First-principles data

[DFT-r2SCAN] CsSnBi (space group P-4m2), (001) slab: surface energy = 0.17 J/m²